First-principles data

Crystal & Space group & Case & Method & Result \\
\hline
LiMg6RhBe8Si16P32 & P1 & - & DFT-r2SCAN & cell volume per atom 18.5 Å3/atom \\
Co3Si & P63/mmc & - & DFT-r2SCAN & cell volume per atom 10.6 Å3/atom \\
Nb₃Tl₂Se₆ & No. 189 & - & DFT-r2SCAN & cell volume per atom 24.6 Å3/atom \\
Zn₇MgSe₈ & No. 216 & neutral Zn monovacancy (V_Zn) & DFT-r2SCAN & vacancy-induced Δμ_tot 1.41 μ_B \\